Computed values

formula & symmetry & theory & remark & formation energy [eV per atom] \\
\hline
Au$_3$Cu$_7$ & C2/m, No. 12 & r2SCAN & - & -0.04 \\
Sr$_2$PtAuAl$_{12}$ & I4/mmm, No. 139 & PBEsol+SOC & - & -0.40 \\
Nb$_2$V$_3$Al & P6$_3$/mmc, No. 194 & PET-MAD-S 1.6 (machine-learned potential) & - & -0.14 \\
D023 MgAg$_3$ & - & PET-MAD-S 1.6 (machine-learned potential) & - & -0.13 \\
In$_3$NP$_2$ & Imm2, No. 44 & r²SCAN+D3(BJ)-ATM & - & -0.20 \\
SrY2F8 & C2 & TM & doubtful: it includes the strain energy of another functional's geometry & -4.18 \\
ZrTeS4 & C2/m & rVV10 & - & -0.86 \\
Sc$_6$NiZn$_5$ & Cmmm, No. 65 & SOGGA & doubtful: it includes the strain energy of another functional's geometry & -0.38 \\
Ta$_5$Pd & P4/mmm, No. 123 & PET-OMAD-S (machine-learned potential) & - & -0.10 \\
Sr$_3$PbCu$_2$O$_4$F$_4$ & Amm2, No. 38 & r2SCAN & - & -2.57 \\
Hf$_4$TaSe$_{10}$ & P$\bar{3}$m1, No. 164 & optB88-vdW & doubtful: it includes the strain energy of another functional's geometry & -1.25 \\
Sc5RhGa4 & P4/mmm & WC & doubtful: it includes the strain energy of another functional's geometry & -0.73 \\